Within r2SCAN+rVV10, CaICl [Pnma] is found to have a theoretical direct gap E_g^dir of 4.60 eV and a theoretical E_g^SOC of 4.34 eV. AlV2Se4 [Fd-3m] was studied in r2SCAN meta-GGA, where its theoretical band-gap energy equals 0.00 eV. FeCo5 intermetallic [C2/m] was studied in r2SCAN meta-GGA, where its ħω_p equals 6.99 eV, its rms Fermi velocity ⟨v_F²⟩^(1/2) equals 5.46 ×10⁵ m/s, its λ × ρ_0 equals 7.18 ×10⁻¹⁶ Ω m², its minimum plasma frequency equals 6.77 eV, its ω_p,max equals 7.13 eV and its ρλ product along the best axis equals 6.72 ×10⁻¹⁶ Ω m². V10Si6C [P-31m] was studied in r2SCAN meta-GGA, where its atomic volume equals 12.3 Å³/atom.